non-crystalline InGaZnO$_{4}$, H atom (of a hydroxyl; nearest O at 0.978 and 2.00 Å; its O has Zn at 1.99 Å (which has 4 O), In at 2.18 Å (6 O), Zn at 2.31 Å (5 O)) at interstitial H (charge +1; as a hydroxyl; nearest metals Zn at 2.3 Å, In at 2.5 Å, Zn at 2.6 Å, Ga at 2.6 Å and Zn at 2.8 Å) by HSE06 on r²SCAN geometries (remark: such values missed their lab check, which had only other elements; a learned potential made the glass) => ²H quadrupole coupling constant C_Q 0.256 MHz, EFG asymmetry parameter η 0.05
surface reaction SiO(ads) → O(ads) + Si(ads) on Al/Ni-terminated NiAl(110) by r²SCAN+rVV10//rev-vdW-DF2 (remark: the same calculation in rev-vdW-DF2 missed its lab check) => barrier height from the adsorbed reactant to the transition state 0.58 eV, apparent activation energy relative to the gas-phase reactant -2.04 eV
a free-standing (-111) film of 5 cation layers cut from monoclinic (P21/c) HfO2, with 2 H2O taken up on each face per 44 Å² cell by PBEsol on r²SCAN+rVV10 geometries (remark: not checked against measurements; sensitive to the arrangement of H) => absolute electrostatic potential energy difference between the vacuum regions on either side of the slab 0.00 eV
aqueous conversion of [Pb(C4H4O6)(H2O)] (distorted seesaw, singlet, ligand bound by 1 alcohol OH and 2 carboxyl O, protonated at alcohol O and coordinated alcohol O) to [Pb(C4H4O6)(H2O)2] (square pyramidal, singlet, ligand bound by 1 alcohol OH and 2 carboxyl O, protonated at alcohol O and coordinated alcohol O), balanced by liquid water; ligand, in any protonation state: L-tartrate by LC-ωPBE-D3(BJ)/SMD//B3LYP-D4 with no outer waters (remark: not checked against measurements) => change in standard Gibbs free energy at 25 °C 15.2 kJ mol⁻¹
NiCl$_{2}$(10$\bar{1}$4) surface with one added formula unit of NiCl$_{2}$, reaction Ni(py)2* + 2 Cl* → NiCl2(py)2(g) (py = pyridine) at the added Ni atom (originally bonded to 4 Cl), 1.44 nm² slab cell by HSE06-D3(BJ)//r²SCAN+rVV10 (remark: not checked against measurements; a structure isn't fully relaxed; another spin state is close in energy) => ΔE$_{des}$ of the etch product 1.94 eV
adsorbed H atom on the Al-terminated RuAl(100) surface precovered with 20.5 O atoms/nm², slab cell with a surface area of 1.07 nm² by rev-vdW-DF2 (remark: the surface itself rearranges; an adsorbed state may be short-lived; the layer has a lower arrangement that the search missed; may include a further rebuilding of the surface) => q$_{ads}$ (Bader) -0.38 e, work function shift upon adsorption 0.00 eV, wavenumber of the stiffest harmonic adsorbate mode 1322 cm⁻¹
adsorbate-free α-Al$_{2}$O$_{3}$(0001), ordered monolayer of the phosphonic acid C4H11O3P (R-PO(OH)2 → RPO3H* + H*, R = butyl, H* on a surface anion), grafting density 3.41 molecules/nm², 2 per simulation cell by rev-vdW-DF2 (remark: this kind of calculation missed its lab check; such changes were mostly too negative; protons moved, so the layer isn't quite the equation's product; includes a rearrangement of the surface) => work function shift ΔΦ on coating (vacuum-level step, excluding band bending) -0.54 eV
interstitial F at the (112)[1-10] symmetric tilt grain boundary in C11b MoSi2, 1.22 solute atoms per nm² by r²SCAN => min. F-Si interatomic distance, d$_{min}$ 1.74 Å, min. F-Mo interatomic distance, d$_{min}$ 2.13 Å, F solute Bader net charge -0.92 e, Δδ$_{n}$ (normal expansion, relative to clean GB) 0.04 Å
gas-phase dissociation AlH2(nBu)⁺ → AlH2 + nBu⁺ (rearranged) by ωB97M-V//ωB97X-D3(BJ) (remark: not checked against measurements) => dissociation energy D_0 1.79 eV
wurtzite AlN with Mg on 16.7% of the cation sites and Ge on 16.7% of the cation sites, stress-free, one quasi-random Al32Mg8Ge8N48 cell by HSE06 => static dielectric constant perpendicular to c at fixed strain 8.17, c-axis static dielectric constant, strain-clamped 9.39
a-In–Ga–Zn–O with cation ratio In:Ga:Zn = 2:2:1, In atom (bonded to 6 O at 2.10 to 2.50 Å), pristine, quenched model 8 by HSE06 on r²SCAN geometries (remark: such values missed their lab check, which had only other elements; a learned potential made the glass) => ¹¹⁵In NQCC (C_Q) 194 MHz
gadolinium-doped tetragonal ZrO$_{2}$ (space group P42/nmc) with Gd on 6.25% of its cation sites and compensating vacancies on 1.56% of its O sites, epitaxially strained to the (111) plane of the polar phase at +1% biaxial strain, in its own lowest-energy orientation, single Zr$_{30}$Gd$_{2}$O$_{63}$ SQS by r²SCAN (remark: not checked against measurements; the tetragonal cell is distorted, and is tetragonal only on average) => mean high-frequency relative permittivity 4.97
germanium (Ge) (space group Fd$\bar{3}$m, cubic), (111) ISF, at an electron carrier density n$_{e}$ of 2×10^20 cm^-3 by r²SCAN (remark: not checked against measurements) => fault energy per unit area 76.7 mJ/m²
gaseous RuCp(SiH3)(CO)2, name: dicarbonyl(cyclopentadienyl)(silyl)ruthenium by binary-encounter-Bethe (BEB) theory on Hartree-Fock orbitals with an ωB97M-V threshold (remark: not checked against measurements; Hartree-Fock's electronic state may differ from DFT's) => total electron-impact ionization cross section Q$_{ion}$(10 eV) 0.328 Å², total electron-impact ionization cross section Q$_{ion}$(12 eV) 1.19 Å², total electron-impact ionization cross section Q$_{ion}$(15 eV) 3.35 Å², total electron-impact ionization cross section Q$_{ion}$(20 eV) 7.82 Å², total electron-impact ionization cross section Q$_{ion}$(30 eV) 15.4 Å², total electron-impact ionization cross section Q$_{ion}$(50 eV) 22.0 Å²
4H-silicon carbide, chlorine replacing carbon adjacent to a silicon vacancy defect, 4H polytype, charge 0, spin 1/2, on the hexagonal site of C and the quasi-cubic site of Si, about C1 symmetry, nucleus: C with 4 Si at 1.87 to 1.90 Å, 2.93 Å from the atom with the most spin by PBEsol on HSE06 geometries => ¹³C Fermi contact term a 11.0 MHz, dipolar ¹³C hyperfine coupling constant T (A∥ = a$_{iso}$ + 2T) 2.84 MHz, Voronoi spin population of the atom 0.027 electrons
reaction Ru(EtCp)(dmpd)* + O* → Ru(CH3C(CH)CHC(CH2)CH3)(EtCp)* + OH* on Ru(0001) precovered with 5.0 O per nm², 1.59 nm² cell, dmpd: 2,4-dimethylpentadienyl by harmonic transition-state theory on optB88-vdW//rev-vdW-DF2 (remark: the same calculation in rev-vdW-DF2 missed its lab check on clean surfaces' barriers; may be too fast, as any rise to the separated fragments isn't counted) => log10 of the forward rate constant in s⁻¹ at 200 °C, per site at unit coverages 0.2, log10 of the forward rate constant in s⁻¹ at 300 °C, per site at unit coverages 2.5, log10 of the forward rate constant in s⁻¹ at 400 °C, per site at unit coverages 4.1